DFT results

formula	case	theory	remark	shortest bond length Si-Ni [Å]	longest bond length Si-Ni [Å]	bond length Si-Si [Å]	bond length Si-N (to the adsorbate) [Å]
bare NiSi(010), in the setting Pnma, whose b is the shortest axis	surface Si atom (bonded to 4 Ni and Si, and to N of the adsorbate; level with the adsorbate-free surface's top heavy atom) beside intact adsorbed HNMe2, coverage 0.89 per nm²	r²SCAN+rVV10	the thin slab distorts; the surface is metastable, as it has a lower form	2.24	2.40	2.46	1.96